DFT results

Formula & Symmetry & System & Functional & Harmonic average of the effective mass of holes over crystal directions [m0] \\
\hline
PbTi$_2$SnO$_6$ (lead titanium tin oxide) & P4/mmm, no. 123 & at a pressure of 6 GPa & PBE & 0.402 \\